- Zn$_{3}$AgSc$_{4}$ (space group P4/mmm): DFT (r2SCAN) shear modulus 45 GPa, E-modulus 114 GPa
- Mg2HgCdS4 (space group I-42m), neutral Cd vacancy, Cd-rich: r2SCAN+rVV10 ΔE$_{f}$ 4.06 eV